Computed values

crystal, space group, system, theory, remark, formation energy from the elements [eV/atom], experiment
VMoN2, "P6_3/mmc, No. 194", -, PBEsol, doubtful: it includes the strain energy of another functional's geometry, -1.0, -
ordered Mg0.5Cd0.5Sc2O4, "F-43m, No. 216", -, r²SCAN+rVV10, doubtful: it includes the strain energy of another functional's geometry, -3.4, -
ordered Sn0.5Si0.25Ge0.25SSe, "C2, No. 5", -, PET-OMAD-S (machine-learned potential), -, -0.4, -
Co2NiAl3, "P-3m1, No. 164", -, PET-OMat-S (machine-learned potential), -, -0.6, -
ordered Sn0.5Ge0.5, "F-43m, No. 216", -, PBE, -, 0.0, -
Tb2EuPd3, "Pnma, No. 62", -, PBE+U, -, -0.8, -
Ba2BiNbO6, "Amm2, No. 38", -, r²SCAN, -, -2.7, -
AgB, P63/mmc, -, r²SCAN+rVV10, -, 0.4, -
YCo4C, P6/mmm, -, PBE, -, -0.2, -
ideal β-cristobalite GeO2, "Fd-3m, No. 227", -, WC, -, -1.3, "GeO2 (quartz type, P3121): formation enthalpy -131.7 kcal/mol"
SiAsI, "P3m1, No. 156", -, MACE-MPA-0 (machine-learned potential), doubtful: it includes the strain energy of another functional's geometry, 0.0, -
Pb2ZrSnO6, "P4/mmm, No. 123", -, PBEsol, -, -2.0, -
Ba2PbP2, P-4m2, -, LDA, -, -0.6, -
TiMoN2, "P-6m2, No. 187", "ordered, space group P-6m2, 6% unlike pairs", PBEsol, doubtful: it includes the strain energy of another functional's geometry, -1.2, -
ordered Mg0.5Cd0.25Zn0.25O, "C2/m, No. 12", -, MACE-MPA-0 (machine-learned potential), -, -2.0, -
LiBiPb2O6, "P4/mmm, No. 123", -, SevenNet-l3i5 (machine-learned potential), -, -0.8, -
ordered In0.5Ga0.5AlO3, "Cm, No. 8", -, r²SCAN, doubtful: it includes the strain energy of another functional's geometry, -2.6, -
ilmenite-type NaNbO3, R-3, -, LDA, doubtful: it includes the strain energy of another functional's geometry, -2.8, "NaNbO3 (rhombic, Pbcm): formation enthalpy -1325 kJ/mol (298 K)"
ordered Zn0.25Cd0.75S, "Cm, No. 8", "ordered, space group P1, 46% unlike pairs", PBEsol, -, -0.7, -
ordered In0.5Ga0.5P0.5As0.5, "P3m1, No. 156", -, LDA, -, -0.3, -
RbCuCrN2, "P-4m2, No. 115", -, PBEsol, doubtful, 0.0, -
ordered Mg0.25Cd0.25Zn0.5O, "Pm, No. 6", -, PBE+D3(BJ), doubtful: it includes the strain energy of another functional's geometry, -1.6, -
LaCoAl4, Pmma, -, PBE, -, -0.5, -
ordered Si0.75Ge0.25O2, "Cm, No. 8", -, SevenNet-0 (machine-learned potential), -, -2.3, -
cubic perovskite CaNbO3, -, -, r²SCAN, doubtful: it includes the strain energy of another functional's geometry, -2.9, -
ZrSSe, -, sheet, PBE, -, -1.5, -
Mo8N5, "Cmmm, No. 65", -, optB86b-vdW, doubtful: it includes the strain energy of another functional's geometry, -0.4, -
PdCu2AuSn2, "I4mm, No. 107", -, LAK, -, -0.1, -
CsLi6BiO6, "R-3m, No. 166", -, PBE, -, -1.7, -
LiInSe2, P-4m2, -, rSCAN, doubtful: it includes the strain energy of another functional's geometry, -1.0, -
Ti3WSi4, "Pmmm, No. 47", -, PBE, -, -0.4, -
TaSnS4, "P2/m, No. 10", -, PET-OMat-S (machine-learned potential), doubtful: it includes the strain energy of another functional's geometry, -0.7, -